Task: estimate the r2SCAN+rVV10 shifted to the HSE06 gap result for C20H15ClN2O (P-1).
Answer: absorption threshold for vertical transitions at α = 10 μm⁻¹ 3.06 eV

Task: estimate the r2SCAN shifted to the HSE06 gap result for RbCoTiS3 (P21/m).
Answer: absorption threshold for vertical transitions at α = 10 μm⁻¹ 1.62 eV and α at 589 nm (direct transitions only) 29 per μm

Q: What does r2SCAN+rVV10 shifted to the HSE06 gap give for C10H12CuN4O6 (P-1)?
A: The absorption threshold for vertical transitions at α = 10 μm⁻¹ is 5.50 eV.

Task: estimate the r2SCAN+rVV10 shifted to the HSE06 gap result for Sr2HgSbAs (Cmc21).
Answer: absorption threshold for vertical transitions at α = 10 μm⁻¹ 1.51 eV